| Formula | Symmetry | Method | Magnetic moment [Bohr magnetons per atom] |
|---|---|---|---|
| Ba6Cr2O9 | R32 | DFT-r2SCAN | 0.00 |